First-principles data

Q: What does r2SCAN+rVV10 give for the reaction N-Hf(NH2)2(NEtMe)* + NH3 → N-Hf(NH2)3* + HNEtMe (co-reactant's ligand exchange; following N-H* + Hf(NEtMe)4 → N-Hf(NEtMe)3* + HNEtMe and then N-Hf(NEtMe)3* + NH3 → N-Hf(NH2)(NEtMe)2* + HNEtMe and then N-Hf(NH2)(NEtMe)2* + NH3 → N-Hf(NH2)2(NEtMe)* + HNEtMe; the grafted Hf is bonded to one NH and one NH2 of the surface) on β-Si3N4(0001) bearing 6.0 NH2 groups and 6.0 NH groups per nm² (1.50 nm² cell)?
A: The length of the new Hf-N bond in the product is 2.03 Å.